Computed values

crystal, symmetry, method, remark, result
lithium stannate (Li2SnO3), Cmc2_1, PBEsol, -, computed smallest direct gap 2.084 eV
AuInGe2O6, R3, PBEsol, doubtful, bulk resistivity at room temperature 58 μΩ·cm
TiMoPtAl5, Pmm2, HSE06, -, computed E_gap 0.0 eV
KNaIn2IBr3, Pm, PBEsol, -, electron effective mass 0.36 mₑ